Calculated properties

Compound & Space group & Method & Compression modulus [GPa] & experiment \\
\hline
SiS2 & Fdd2 & r2SCAN+rVV10 & 25 & - \\
TiSn3Ge4O12 & R-3, #148 & DFT (r2SCAN) & 37 & - \\
Cd2TiTe4 & I-4, #82 & r2SCAN+rVV10 & 27 & - \\
NaAg3O4 & Pm-3n, #223 & DFT (r2SCAN) & 137 & - \\
MnF2 & I41/amd & r2SCAN+U & 74 & MnF2 (rutile, P42/mnm): bulk modulus = 89.1 GPa (293 K, isothermal, Hill average of single-crystal constants, pulse ultrasonic) \\
Sr2NiPdB2N2 & P-4m2, #115 & DFT-PBEsol & 118 & - \\
LiY7Ni7CrF40 & P1, #1 & r2SCAN+U & 58 & - \\
Ca4SnSe4S & C2/m, #12 & DFT (r2SCAN) & 53 & - \\
Er3As5O12 & P1, #1 & DFT (r2SCAN) & 74 & - \\
Hf2NbC2 & C2/c, #15 & DFT (r2SCAN) & 196 & - \\
Na3WO5 & P21/c, #14 & r2SCAN+U & 42 & - \\
Cs2Au & P42/mnm, #136 & DFT (r2SCAN) & 6 & - \\
Cu2NiAlS4 & P-42m, #111 & DFT (r2SCAN) & 85 & - \\
Tc3C2 & R-3m, #166 & DFT (r2SCAN) & 365 & - \\
CuOsO4 & I41md, #109 & DFT (r2SCAN) & 185 & - \\
Y3Ni2RhSb3 & Pnma, #62 & DFT (r2SCAN) & 108 & - \\
KC2As & Cmcm, #63 & DFT (r2SCAN) & 50 & - \\
Sr4Ca2Mn2TiGe3O18 & P-3, #147 & DFT (r2SCAN) & 193 & - \\
Sr11Ta3O18 & P-3, #147 & DFT (r2SCAN) & 97 & - \\
CsFeTe2 & I4/mcm & r2SCAN+rVV10 & 21 & - \\
Mn2Fe3Zn & P4/mmm & DFT (r2SCAN) & 114 & - \\
BaFe(SO4)2 & P-1 & r2SCAN+U & 42 & - \\
CaCrTeO6 & P-31c, #163 & DFT (r2SCAN) & 113 & - \\
ThCu6Ga6 & Immm, #71 & DFT-PBEsol & 125 & - \\
Ac3GeTe2I & I4122, #98 & r2SCAN+rVV10 & 30 & - \\
ordered Sc0.25Al0.75N & Cm, #8 & DFT (r2SCAN) & 187 & - \\
KSc4GeAs2Te2 & R-3m, #166 & DFT (r2SCAN) & 58 & - \\
K2PdSi5S12 & P4/mbm, #127 & DFT (r2SCAN) & 15 & - \\
Li2Ca2MgSn2Te6 & R-3m & DFT (r2SCAN) & 40 & - \\
Bi2Ni5Co4S8 & C2/m, #12 & r2SCAN+rVV10 & 114 & - \\
Cu7Sn6Bi2 & P-3m1, #164 & DFT (r2SCAN) & 71 & - \\
CaPb2S3 & Immm, #71 & r2SCAN+rVV10 & 61 & - \\